| compound | case | method | remark | log10 of the equilibrium fractional coverage of the molecular (non-dissociated) precursor state at 250 °C, ignoring its reactions |
|---|---|---|---|---|
| amorphous HfO2 with 6.7 OH per nm² | diethylzinc adsorbed on a full inhibitor layer of aniline (bound by aniline + OH* → C6H6N* + H2O; 4.2 per nm²), 1.19 nm² cell, gas at 10 Pa | transition-state theory on optB88-vdW//r²SCAN+rVV10 | not checked against measurements; one patch of a glass that a learned potential made; with estimated vibrations | -7.2 |
| pristine TiN(100) | Mo(CO)6 adsorbed on a full inhibitor layer of butanoic acid (bound by nPrCOOH → C4H7O2* + ½ H2; 5.6 per nm²), surface cell area 1.78 nm², p = 10 Pa | transition-state theory on optB88-vdW//r²SCAN+rVV10 | not checked against measurements; with estimated vibrations | -7.4 |
| amorphous SiO2 with 4.1 OH per nm² | bis(ethylcyclopentadienyl)ruthenium adsorbed on a full inhibitor layer of benzoic acid (bound by PhCOOH + OH* → C7H5O2* + H2O; 3.4 per nm²), less one molecule per cell,, 1.45 nm² cell, gas at 10 Pa | transition-state theory on HSE06-D3(BJ)//r²SCAN+rVV10 | not checked against measurements; one patch of a glass that a learned potential made; the slab has a lower form; with estimated vibrations | -3.1 |